intermetallic PtAu$_2$Zn (P4mm)
functional: PET-OMat-S (machine-learned potential)
min. optical phonon freq. at Γ (imag. as negative): 53.16 cm⁻¹

titanium tin platinum sulfide TiSnPtS$_6$ (P3m1)
functional: rVV10
elastic constant C$_{33}$: 38.28 GPa
elastic constant C$_{44}$: 12.36 GPa
Poisson's ratio ν$_H$ in the Hill approximation: 0.258

ZrAs2O6F2 (P-3m1), on the lattice of ZrP2O6F2
functional: HSE06+D3
computed bandgap energy: 6.23 eV

intermetallic LiTiZnGa (Pmmm)
functional: PET-MAD-S 1.6 (machine-learned potential)
modulus of rigidity (Hill average): 42.99 GPa
VRH Young's modulus: 109.6 GPa
Poisson's ratio ν$_H$ in the Hill approximation: 0.275
polycrystalline longitudinal sound velocity: 5.148 km/s
transverse sound velocity v$_t$ of the polycrystalline aggregate: 2.870 km/s
Debye temperature Θ$_D$ from the average sound velocity: 384.9 K